DFT results

Crystal; Space group; System; Functional; Remark; Result
HZO (HfZrO₄); Pc, no. 7; V_O-Hᵢ complex, on the O site with 2 Hf + 1 Zr neighbours at a mean 2.11 Å, net spin 1 μB at charge +2 and 0 μB at charge +1, in a metastable form at charge +1; HSE; "one charge is never the lowest (negative U); the pair isn't bound at some charges; such energies were too low in their lab check"; "vertical emission energy if radiative (electron capture at charge +2) 0.66 eV; vertical photoionization energy (electron release from charge +1) 2.49 eV"
w-aluminum nitride; -; Be_Al-Hᵢ complex, net spin 1 μB at charge -1 and 0 μB at charge -2; r²SCAN; "one charge is never the lowest (negative U); the pair isn't bound at some charges; such energies were too low in their lab check"; "vertical emission energy if radiative (electron capture at charge -1) 1.00 eV; vertical photoionization energy (electron release from charge -2) 3.60 eV; vertical emission energy if radiative (hole capture at charge -2) 1.30 eV; vertical photoionization energy (hole release from charge -1) 3.91 eV"
polar orthorhombic hafnium oxide; Pca2₁, no. 29; La_Hf defect, net spin 3 μB at charge +2 and 2 μB at charge +1; DD-r²SCAN; "the same atoms are lower as another defect; the spin is unsure; such values missed their lab check"; "vertical emission energy if radiative (electron capture at charge +2) 4.55 eV; vertical photoionization energy (hole release from charge +2) 2.33 eV"
low quartz (silica); -; C_Si-F_O complex, net spin 0 μB at charge +1 and 1 μB at charge 0, in a metastable form at charge 0; HSE; such energies were too low in their lab check; "vertical emission energy if radiative (electron capture at charge +1) 0.65 eV; vertical photoionization energy (electron release from charge 0) 5.21 eV; vertical emission energy if radiative (hole capture at charge 0) 2.61 eV; vertical photoionization energy (hole release from charge +1) 7.17 eV"
α-alumina; -; C_Al defect, net spin 2 μB at charge +3 and 1 μB at charge +2; HSE; such energies were too low in their lab check; "vertical emission energy if radiative (electron capture at charge +3) 6.57 eV; vertical photoionization energy (hole release from charge +3) 1.55 eV"
β-gallium oxide; -; Pd_Ga defect, on the Ga site with 6 O neighbours at a mean 2.00 Å, net spin 1 μB at charge 0 and 2 μB at charge -1; HISS; such values missed their lab check; "vertical emission energy if radiative (electron capture at charge 0) 0.41 eV; vertical photoionization energy (electron release from charge -1) 3.25 eV"
alpha-gallium nitride; -; Ge_Ga-Nᵢ complex, net spin 2 μB at charge +2 and 1 μB at charge +1; DD-r²SCAN; "the pair isn't bound at some charges; such values missed their lab check"; "vertical emission energy if radiative (electron capture at charge +2) 1.38 eV; vertical photoionization energy (electron release from charge +1) 3.09 eV; vertical emission energy if radiative (hole capture at charge +1) 0.60 eV; vertical photoionization energy (hole release from charge +2) 2.31 eV"
beta-Si3N4; P63/m; Mg on Si's site next to Si on N's site, on the N site with 3 Si neighbours at a mean 1.73 Å, net spin 0 μB at charge +1 and 1 μB at charge 0; HISS; such values missed their lab check; "vertical emission energy if radiative (electron capture at charge +1) 2.07 eV; vertical photoionization energy (electron release from charge 0) 4.19 eV; vertical emission energy if radiative (hole capture at charge 0) 2.44 eV; vertical photoionization energy (hole release from charge +1) 4.55 eV"
diamond cubic silicon; Fd3̄m, no. 227; Au_Si-Oᵢ complex, net spin 1 μB at charge 0 and 0 μB at charge -1; HSE; such energies were too low in their lab check; "vertical emission energy if radiative (electron capture at charge 0) 0.30 eV; vertical photoionization energy (electron release from charge -1) 0.56 eV; vertical emission energy if radiative (hole capture at charge -1) 0.58 eV; vertical photoionization energy (hole release from charge 0) 0.84 eV"
monoclinic zirconia; P2₁/c, no. 14; Ag_Zr defect, net spin 0 μB at charge +1 and 1 μB at charge 0; r²SCAN; "the same atoms are lower as another defect; the spin is unsure; one charge is never the lowest (negative U); such energies were too low in their lab check"; vertical emission energy if radiative (electron capture at charge +1) 1.82 eV
3C-silicon carbide; F4̄3m, no. 216; Mn_Si defect, net spin 2 μB at charge +1 and 3 μB at charge 0; DD-r²SCAN; such values missed their lab check; "vertical emission energy if radiative (electron capture at charge +1) 0.92 eV; vertical photoionization energy (electron release from charge 0) 1.64 eV; vertical emission energy if radiative (hole capture at charge 0) 0.96 eV; vertical photoionization energy (hole release from charge +1) 1.69 eV"
c-indium oxide; -; As_O defect, net spin 1 μB at charge +4 and 0 μB at charge +3; HSE; "it has rearranged away from the named sites; one charge is never the lowest (negative U); such energies were too low in their lab check"; "vertical emission energy if radiative (electron capture at charge +4) 0.23 eV; vertical photoionization energy (electron release from charge +3) 2.12 eV"